Simulation summary

Task: estimate the r2SCAN+rVV10 result for Ca1 Se2 Si2 (P-3m1, No. 164).
Answer: density 3.45 g/cm³ and cohesive energy 4.41 eV/atom

Q: What does r2SCAN+rVV10 give for hafnium oxysulfide (I4/m, No. 87)?
A: The density is 7.08 g/cm³, the energy above competing phases is 100 meV/atom and the cohesive energy is 6.96 eV/atom.

Q: What does DFT-r2SCAN give for 6H-gallium phosphide?
A: The density is 4.13 g/cm³, the energy above competing phases is -456 meV/atom and the cohesive energy is 3.64 eV/atom.
As measured, GaP (F-43m) has a cohesive energy of 165.6 kcal/mol (298 K). As measured, GaP (zincblende, F-43m) has a density of 4.13 g/cm³ (300 K).

Q: What does DFT-r2SCAN give for Sb1 Sc1 Se3 (R3m, No. 160)?
A: The density is 5.08 g/cm³, the energy above competing phases is 45 meV/atom and the cohesive energy is 3.91 eV/atom.

Q: What does DFT-r2SCAN give for In2 Mo6 Se7 (R3, No. 146)?
A: The density is 7.06 g/cm³, the energy above competing phases is 54 meV/atom and the cohesive energy is 4.25 eV/atom.

Q: What does DFT-r2SCAN give for B2 Co3 Ni1 (Pma2, No. 28)?
A: The density is 8.29 g/cm³, the energy above competing phases is 30 meV/atom, the cohesive energy is 5.39 eV/atom and the states at Fermi level is 0.65 per eV per atom.

Task: estimate the DFT-r2SCAN result for Bi2 Ca1 O6 (P42/mnm, No. 136).
Answer: density 7.24 g/cm³, energy above competing phases 55 meV/atom and cohesive energy 4.08 eV/atom

Task: estimate the DFT-r2SCAN result for AlRhO3 (P63/mmc).
Answer: density 6.04 g/cm³, energy above competing phases -18 meV/atom and cohesive energy 5.63 eV/atom

Task: estimate the DFT-r2SCAN result for Be31 O32 Zn1 (I-4m2, No. 119).
Answer: density 3.19 g/cm³, energy above competing phases 23 meV/atom and cohesive energy 6.20 eV/atom

Task: estimate the DFT-r2SCAN result for Sc3BSb (Pm-3m).
Answer: density 4.48 g/cm³, energy above competing phases 59 meV/atom, cohesive energy 4.92 eV/atom and states at Fermi level 0.51 per eV per atom

Task: estimate the DFT-r2SCAN result for Hg3 Ho1 (P63/mmc, No. 194).
Answer: density 13.84 g/cm³, energy above competing phases -44 meV/atom and states at Fermi level 0.45 per eV per atom

Task: estimate the DFT-r2SCAN result for ZrSnO4 (P2/c).
Answer: density 6.21 g/cm³, energy above competing phases 40 meV/atom and cohesive energy 6.15 eV/atom

Q: What does r2SCAN+rVV10 give for ordered Ga0.5Al0.5Te (P63mc, No. 186)?
A: The density is 4.74 g/cm³, the energy above competing phases is 1 meV/atom and the cohesive energy is 3.38 eV/atom.

Q: What does DFT-r2SCAN give for Al1 Nb1 O3 (P-6m2, No. 187)?
A: The density is 5.47 g/cm³ and the cohesive energy is 6.64 eV/atom.

Task: estimate the DFT-r2SCAN result for Ga12O17(OH) (Cm).
Answer: density 5.77 g/cm³, cohesive energy 4.79 eV/atom and states at Fermi level 0.036 per eV per atom

Task: estimate the r2SCAN+rVV10 result for Na1 Pr1 S1 Se1 (P4/mmm, No. 123).
Answer: density 4.47 g/cm³